Simulation summary

Calculations on triclinic Fe<sub>3</sub>Sr<sub>3</sub>N<sub>5</sub> (No. 2) with DFT-r2SCAN yield a maximum local magnetic moment of 3.04 μ_B, a volume magnetization μ<sub>0M</sub> of 0.00 T and a FM stabilisation energy against the most favourable competing order of -544 meV per magnetic atom.